rev-vdW-DF2 predicts that tetragonal O2PtZn (space group P4/nmm) has an atomic volume of 12.4 Å^3/atom.
DFT-PBEsol gives CsCl-type CuY an atomic volume of 20.1 Å^3/atom.
WC gives TaNbGeSe (space group P1) an atomic volume of 17.6 Å^3/atom.
DFT-PBEsol gives the (1 0 0) surface of orthorhombic IrO4Ti (space group Cmmm) (12.8 Å thick) an average distance from each atom to its closest neighbor of 1.915 angstrom, a slab thickness between the outermost nuclei of 12.07 angstrom and a minimum atomic pair distance r_min of 1.848 angstrom.